DFT results

r2SCAN meta-GGA gives SrY<sub>2</sub>S<sub>3</sub> (P-3m1, trigonal) a formation energy per atom of -2.32 eV per atom. r2SCAN meta-GGA predicts that Rb<sub>3</sub>NaCu<sub>2</sub>F<sub>9</sub> (P-3m1, trigonal) has a formation energy per atom of -2.51 eV per atom. r²SCAN+rVV10 predicts that Ca<sub>5</sub>Sn<sub>2</sub>Sb<sub>6</sub> (Pbam, orthorhombic) has a formation energy per atom of -0.85 eV per atom. r²SCAN+rVV10 gives Cs<sub>2</sub>PbPoSe (P2<sub>1</sub>/m, monoclinic) a formation energy per atom of -0.96 eV per atom. r²SCAN+rVV10 predicts that C<sub>14</sub>H<sub>12</sub>B<sub>2</sub>O<sub>4</sub> (P2<sub>1</sub>/c, monoclinic) has a formation energy per atom of -0.38 eV per atom. r²SCAN+rVV10 gives CaLa<sub>3</sub>Se<sub>4</sub> (Cmmm, orthorhombic) a formation energy per atom of -2.26 eV per atom. r²SCAN+rVV10 predicts that IrO<sub>2</sub>H<sub>5</sub>Cl<sub>6</sub> (C2/c, monoclinic) has a formation energy per atom of -0.83 eV per atom. r2SCAN meta-GGA predicts that SrMg<sub>2</sub>SnSi (I4mm, tetragonal) has a formation energy per atom of -0.42 eV per atom. r2SCAN meta-GGA predicts that NiPd<sub>9</sub>Pt<sub>2</sub> (P4/mmm, tetragonal) has a formation energy per atom of -0.01 eV per atom. r2SCAN meta-GGA predicts that La3NiFeS7 (P63) has a formation energy per atom of -1.78 eV per atom. r2SCAN meta-GGA predicts that Y<sub>3</sub>Ir<sub>7</sub>Ga<sub>2</sub> (R-3m, rhombohedral) has a formation energy per atom of -0.81 eV per atom. r2SCAN meta-GGA gives tetragonal AgLa3N3 (P4/mmm, No. 123) a formation energy per atom of -1.21 eV per atom. r2SCAN meta-GGA predicts that Nb4BC2 (Cmcm) has a formation energy per atom of -0.66 eV per atom. r²SCAN+rVV10 predicts that Tl2SeF (P4/nmm) has a formation energy per atom of -1.07 eV per atom. r2SCAN meta-GGA predicts that La<sub>2</sub>Pd<sub>3</sub>PtAs<sub>4</sub> (P-4m2, tetragonal) has a formation energy per atom of -1.00 eV per atom. r2SCAN meta-GGA predicts that Ta<sub>5</sub>Zn (P4/mmm, tetragonal) has a formation energy per atom of 0.00 eV per atom.